Computed values

| formula | system | method | remark | shortest edge length of the pseudo-cubic unit cell [Å] | length of the middle pseudocubic axis [Å] | long-axis lattice parameter of the pseudocubic cell [Å] |
|---|---|---|---|---|---|---|
| non-polar Pbcn phase of HfO2 with 6.25% of the cations replaced by Nd and 1.56% of the O sites vacant for charge compensation | clamped to the polar phase's (001) plane at -2% biaxial strain, in its own lowest orientation, one quasi-random Hf30Nd2O63 cell | r²SCAN | not checked against measurements | 4.953 | 5.169 | 5.738 |
| erbium-doped HfO2 in the polar Pca2_1 phase, Er on 6.25% of cation sites with compensating V_O on 1.56% of O sites | clamped to the polar phase's (111) plane at +2% biaxial strain, in its own lowest orientation, one quasi-random Hf30Er2O63 cell | DFT-LDA | not checked against measurements | 5.033 | 5.059 | 5.231 |